First-principles data

compound; symmetry; system; theory; surface energy [J/m2]; lab value
Au2Cu3; No. 166; (0001) slab, film thickness 10.7 Å; r²SCAN+rVV10; 1.67; Cu0.6Au0.4 (alloy): mean surface energy 0.93 J/m² (1123 K)